DFT results

With r²SCAN, we obtain for intermetallic La₃Pd₇Ga₂ (I4/mmm) an average Bader volume per La atom of 20.7 Å³, an average Bader volume per Pd atom of 21.5 Å³ and an average Bader volume per Ga atom of 15.0 Å³.
With r2SCAN+rVV10, we obtain for C14H18N4O2 (P-1) an average Bader volume per C atom of 10.2 Å³, an average Bader volume per H atom of 5.1 Å³, an average Bader volume per O atom of 19.5 Å³ and an average Bader volume per N atom of 13.0 Å³.
Calculations on La₈SiBi₃Te₄ (R-3m) with r2SCAN+rVV10 yield an average Bader volume per La atom of 24.8 Å³, an average Bader volume per Si atom of 39.3 Å³, an average Bader volume per Bi atom of 45.4 Å³ and an average Bader volume per Te atom of 44.3 Å³.
Calculations on vanadium antimonide (V₃Sb₄) (C2/m) with r²SCAN yield an average Bader volume per V atom of 12.6 Å³ and an average Bader volume per Sb atom of 27.8 Å³.
With r²SCAN, we obtain for Ba3Pd3Al (Cmcm) an average Bader volume per Ba atom of 29.3 Å³, an average Bader volume per Pd atom of 30.6 Å³ and an average Bader volume per Al atom of 18.7 Å³.
With r2SCAN+rVV10, we obtain for strontium silver antimonide (Sr₃Ag₄Sb₄) (Immm) an average Bader volume per Sr atom of 19.8 Å³, an average Bader volume per Ag atom of 22.3 Å³ and an average Bader volume per Sb atom of 34.2 Å³.
Calculations on La3Cu3Au (Imm2) with r²SCAN yield an average Bader volume per La atom of 25.5 Å³, an average Bader volume per Cu atom of 21.9 Å³ and an average Bader volume per Au atom of 27.0 Å³.
Calculations on NaPd5As2 (Immm) with r²SCAN yield an average Bader volume per Na atom of 9.4 Å³, an average Bader volume per Pd atom of 18.7 Å³ and an average Bader volume per As atom of 17.9 Å³.
With r²SCAN, we obtain for intermetallic Mg₅TiAu₆ (Immm) an average Bader volume per Mg atom of 5.7 Å³, an average Bader volume per Ti atom of 10.1 Å³ and an average Bader volume per Au atom of 28.5 Å³.
Calculations on intermetallic Sc₅Rh₃ (P6₃/mcm) with r²SCAN yield an average Bader volume per Sc atom of 12.8 Å³ and an average Bader volume per Rh atom of 28.8 Å³.
With r²SCAN, we obtain for MgIn2Sn3 (Cmmm) an average Bader volume per Mg atom of 8.0 Å³, an average Bader volume per In atom of 26.4 Å³ and an average Bader volume per Sn atom of 32.9 Å³.
With r2SCAN+rVV10, we obtain for UBr4F (I4/m) an average Bader volume per U atom of 18.1 Å³, an average Bader volume per Br atom of 39.4 Å³ and an average Bader volume per F atom of 15.9 Å³.